Simulation summary

r²SCAN gives Sc6TaO12 (space group R-3) an a of 9.285 angstrom, a length of lattice vector c of 8.726 angstrom, a crystal density of 4.914 g/cm^3, an avg. NN distance rNN of 2.023 angstrom and an average distance between Sc and its 6 nearest neighbours of 2.127 angstrom.

HSE06 gives InAl2N3 (space group No. 156) (-2% uniaxial strain along [0001]) a calculated minimum direct energy gap of 2.498 eV.

GGA-PBEsol predicts that MgSiO3 post-perovskite (space group Cmcm) (+2% uniaxial strain along [010], other dimensions held) has an energy difference ΔE with respect to the unstrained lattice of 3.753 meV/atom and a tension-positive uniaxial stress of 7.854 GPa.

GGA-PBEsol predicts that Mg2SiO4 (space group Cmc21) (-1.2% biaxial strain in the (001) plane) has a static dielectric constant ε0 of 13.7. As measured, unstrained Mg2SiO4 (forsterite, orthorhombic, Pnma) has a static permittivity of 6.2.

GGA-PBEsol predicts that TiAu2Sn (space group P4/mmm) has a formation energy from the elements of -0.31 eV atom⁻¹.

MACE-MPA-0 (machine-learned potential) gives TiCu2Al2 (space group No. 139) a mean atomic volume of 14.0 Å^3/atom.

SevenNet-l3i5 (machine-learned potential) gives Ca2RhN2 (space group I4/mmm) (remark: without LO-TO splitting) a maximum zone-center phonon frequency (no LO-TO splitting) of 692 1/cm.

BEEF-vdW gives Zn2SiS4 (space group Fd-3m) a mean atomic volume of 18.4 Å^3/atom.